DD-r²SCAN run on cubic BN, Ni_B, in its lowest form at each charge (remark: not checked against measurements) finished: relaxation volume (charge state +1, electron reservoir at the VBM) = 8.1 Å³, relaxation volume in charge state +1 with the Fermi level at the conduction band minimum = 8.7 Å³, strain derivative of the defect formation energy, dE_f/dε, for biaxial tension in the (001) plane, q = +1, E_F at the VBM = -324 meV/%, strain derivative of the defect formation energy for uniaxial stress along [110] (tensile strain positive), charge state +1, E_F at the VBM, minimum over defect orientations = -192 meV/%, max. dE_f/dε over orientations (uniaxial stress ∥ [110], tensile ε > 0, q = +1, E_F = E_VBM) = -135 meV/%